Compound, Symmetry, Theory, ħω_p [eV], rms electron group velocity at EF [×10⁵ m/s], Product of resistivity and mean free path [×10⁻¹⁶ Ω m²], Lowest Drude plasma frequency [eV], Maximum plasma energy ħω_p [eV], Figure of merit ρλ along the optimal transport axis [×10⁻¹⁶ Ω m²]
orthorhombic ordered Sc3.5Ga1.5N, Cmmm, r2SCAN meta-GGA, 2.07, 2.60, 31.0, 1.77, 2.30, 25.1